We ran ωB97X-D3(BJ) on gaseous ZrCl3(OEt) (name: trichloro(ethoxo)zirconium) and found that its Zr-Cl distance (center to ligand) is 2.341 Å, its Zr-O distance is 1.865 Å, its smallest Cl-Zr-Cl angle is 110 degrees, its largest Cl-Zr-Cl angle is 111 degrees, its smallest Cl-Zr-O angle is 108 degrees and its largest Cl-Zr-O angle is 109 degrees.
When gaseous ZrCl2(OMe) (name: dichloro(methoxo)zirconium) is calculated with ωB97X-D3(BJ), the Zr-Cl distance (center to ligand) is 2.359 Å, the Zr-O distance is 1.887 Å, the Cl-Zr-Cl angle is 123 degrees and the Cl-Zr-O angle is 118 degrees.
We ran ωB97X-D3(BJ) on gaseous ZrCl3(SMe)⁻ (doublet, anion of: trichloro(methanethiolato)zirconium) and found that its Zr-Cl distance (center to ligand) is 2.431 Å, its Zr-S distance is 2.431 Å, its smallest Cl-Zr-Cl angle is 103 degrees, its largest Cl-Zr-Cl angle is 125 degrees, its smallest Cl-Zr-S angle is 102 degrees and its largest Cl-Zr-S angle is 125 degrees.
When the abstraction reaction ZrCl₄ + H → ZrCl₃ + HCl in the gas phase is calculated with ωB97X-D3(BJ), the Zr-Cl distance (reacting bond in the first reactant) is 2.31 Å, the Zr-Cl Mayer bond order (reacting bond in the first reactant) is 1.12 and the Hirshfeld charge on the Zr in the first reactant is 0.63 e.
We ran ωB97X-D3(BJ) on gaseous ZrCl2(OEt) (name: dichloro(ethoxo)zirconium) and found that its Zr-Cl distance (center to ligand) is 2.359 Å, its Zr-O distance is 1.885 Å, its Cl-Zr-Cl angle is 124 degrees and its Cl-Zr-O angle is 118 degrees.
We ran ωB97X-D3(BJ) on ZrCl₄ + SiH₂ → Zr(SiH₂Cl)Cl₃ (insertion, gas phase) (remark: the bond is only partly broken in the product) and found that its Zr-Cl distance (broken bond, in the product) is 2.65 Å, its Zr-Cl Mayer bond order (broken bond, in the product) is 0.43, its Zr-Si distance (new bond in the product) is 2.64 Å, its Zr-Si Mayer bond order (new bond in the product) is 0.81, its Si-Cl distance (new bond in the product) is 2.18 Å and its Si-Cl Mayer bond order (new bond in the product) is 0.85.
We ran PBE0-D3(BJ) on gaseous ZrCl(OiPr)3 and found that its Zr-Cl distance (centre to ligand) is 2.398 Å, its Zr-O distance (centre to ligand) is 1.906 Å, its intrinsic atomic orbital charge on the central Zr is 1.51 e and its Bader charge on the central Zr is 2.58 e.
When gaseous ZrCl3(NH2)⁺ (doublet, cation of: amidotrichlorozirconium) is calculated with ωB97X-D3(BJ), the Zr-Cl distance (center to ligand) is 2.276 Å, the Zr-N distance is 2.275 Å, the smallest Cl-Zr-Cl angle is 115 degrees, the largest Cl-Zr-Cl angle is 116 degrees, the smallest Cl-Zr-N angle is 101 degrees and the largest Cl-Zr-N angle is 104 degrees.
When gaseous ZrCl2(NEtMe)⁻ (singlet, anion of: dichloro(ethylmethylamido)zirconium) is calculated with ωB97X-D3(BJ), the Zr-Cl distance (center to ligand) is 2.410 Å, the Zr-N distance is 2.047 Å, the Cl-Zr-Cl angle is 124 degrees, the smallest Cl-Zr-N angle is 115 degrees and the largest Cl-Zr-N angle is 120 degrees.
When gaseous ZrCl3(NHMe) is calculated with PBE0-D3(BJ), the Zr-Cl distance (centre to ligand) is 2.338 Å, the Zr-N distance (centre to ligand) is 1.978 Å, the intrinsic atomic orbital charge on the central Zr is 1.32 e and the Bader charge on the central Zr is 2.38 e.
When the formation of Zr(N(CH₃)₂)Cl₃ and SiH₃Cl from ZrCl₄ and SiH₃N(CH₃)₂ by gas-phase ligand exchange is calculated with ωB97X-D3(BJ), the Zr-Cl distance (reacting bond in the first reactant) is 2.31 Å, the Zr-Cl Mayer bond order (reacting bond in the first reactant) is 1.12, the Hirshfeld charge on the Zr in the first reactant is 0.63 e, the Si-N distance (reacting bond in the second reactant) is 1.72 Å, the Si-N Mayer bond order (reacting bond in the second reactant) is 1.11 and the Hirshfeld charge on the Si in the second reactant is 0.34 e.
We ran ωB97X-D3(BJ) on gaseous ZrCl2(OtBu)⁻ (singlet, anion of: (tert-butoxo)dichlorozirconium) and found that its Zr-Cl distance (center to ligand) is 2.415 Å, its Zr-O distance is 1.923 Å, its Cl-Zr-Cl angle is 127 degrees and its Cl-Zr-O angle is 117 degrees.
We ran ωB97X-D3(BJ) on ZrCl₄ + SiCl₂ → Zr(SiCl₃)Cl₃ (insertion, gas phase) (remark: the bond is only partly broken in the product) and found that its Zr-Cl distance (broken bond, in the product) is 2.67 Å, its Zr-Cl Mayer bond order (broken bond, in the product) is 0.44, its Zr-Si distance (new bond in the product) is 2.64 Å, its Zr-Si Mayer bond order (new bond in the product) is 0.79, its Si-Cl distance (new bond in the product) is 2.18 Å and its Si-Cl Mayer bond order (new bond in the product) is 0.85.
When the TS of the silylation ZrCl₄(g) + Si₂H₆(g) → Zr(SiH₃)Cl₃(g) + SiH₃Cl(g) (via the spin-singlet route) is calculated with ωB97X-D3(BJ), the Zr-Cl distance (breaking bond) is 2.62 Å, the Zr-Cl Mayer bond order (breaking bond) is 0.46, the Si-Si distance (breaking bond) is 2.63 Å, the Si-Si Mayer bond order (breaking bond) is 0.51, the Zr-Si distance (forming bond) is 2.73 Å and the Zr-Si Mayer bond order (forming bond) is 0.57.
When gaseous ZrCl(NH2)2⁺ (singlet, cation of: diamidochlorozirconium) is calculated with ωB97X-D3(BJ), the Zr-Cl distance is 2.295 Å, the Zr-N distance (center to ligand) is 1.966 Å, the Cl-Zr-N angle is 117 degrees and the N-Zr-N angle is 113 degrees.
When gaseous ZrCl(OMe)2⁻ (singlet, anion of: chlorodimethoxozirconium) is calculated with ωB97X-D3(BJ), the Zr-Cl distance is 2.437 Å, the Zr-O distance (center to ligand) is 1.940 Å, the smallest Cl-Zr-O angle is 120 degrees, the largest Cl-Zr-O angle is 121 degrees and the O-Zr-O angle is 118 degrees.
We ran ωB97X-D3(BJ) on gaseous ZrCl(NH2)⁺ (doublet, cation of: amidochlorozirconium) and found that its Zr-Cl distance is 2.264 Å, its Zr-N distance is 1.950 Å and its Cl-Zr-N angle is 108 degrees.
When gaseous ZrCl(NMe2)⁺ (doublet, cation of: chloro(dimethylamido)zirconium) is calculated with ωB97X-D3(BJ), the Zr-Cl distance is 2.274 Å, the Zr-N distance is 1.931 Å and the Cl-Zr-N angle is 107 degrees.
We ran ωB97X-D3(BJ) on gas-phase silyl group transfer between ZrCl₄ and Si₂H₆ producing Zr(SiH₃)Cl₃ and SiH₃Cl and found that its Zr-Cl distance (reacting bond in the first reactant) is 2.31 Å, its Zr-Cl Mayer bond order (reacting bond in the first reactant) is 1.12, its Hirshfeld charge on the Zr in the first reactant is 0.63 e, its Si-Si distance (reacting bond in the second reactant) is 2.33 Å, its Si-Si Mayer bond order (reacting bond in the second reactant) is 0.95 and its Hirshfeld charge on the Si at the reaction site in the second reactant is 0.2 e.
We ran ωB97X-D3(BJ) on gaseous ZrCl (name: zirconium monochloride) (remark: a ground state's spin is unsure) and found that its Zr-Cl distance is 2.359 Å.
We ran ωB97X-D3(BJ) on gaseous ZrCl(OMe) (name: chloro(methoxo)zirconium) (remark: a ground state's spin is unsure) and found that its Zr-Cl distance is 2.385 Å, its Zr-O distance is 1.910 Å and its Cl-Zr-O angle is 144 degrees.
When a ligand-transfer intermediate in the gas-phase reaction ZrCl₄ + AlI₃ → ZrCl₃I + AlClI₂ (in the singlet state, with the new bonds and those yet to be cleaved) is calculated with ωB97X-D3(BJ), the Zr-Cl distance (bond that the reaction breaks) is 2.62 Å, the Zr-Cl Mayer bond order (bond that the reaction breaks) is 0.52, the Al-I distance (bond that the reaction breaks) is 2.60 Å, the Al-I Mayer bond order (bond that the reaction breaks) is 0.67, the Zr-I distance (bond that the reaction forms) is 2.84 Å and the Zr-I Mayer bond order (bond that the reaction forms) is 0.73.
When the post-reaction complex for the gas-phase silyl transfer ZrCl₄ + SiH₂Cl₂ → Zr(SiHCl₂)Cl₃ + HCl (singlet state) is calculated with ωB97X-D3(BJ), the Zr-Cl distance (bond that the reaction breaks) is 2.79 Å, the Zr-Cl Mayer bond order (bond that the reaction breaks) is 0.35, the H-Si distance (bond that the reaction breaks) is 2.84 Å, the H-Si Mayer bond order (bond that the reaction breaks) is 0.00, the Zr-Si distance (bond that the reaction forms) is 2.67 Å and the Zr-Si Mayer bond order (bond that the reaction forms) is 0.76.